- adsorbate-free Ru(0001), Cl atom (bonded to 3 Ru of the surface; one of 2 alike) of reacted WCl5 (split into Cl3W (on Ru) and 2 × Cl (on Ru)), adsorbed at an areal density of 0.99/nm²: r2SCAN+rVV10 (remark: other products may be lower) shortest bond length Cl-Ru (to the surface) 2.43 Å, longest bond length Cl-Ru (to the surface) 2.49 Å, height above the adsorbate-free surface's top heavy atom 1.9 Å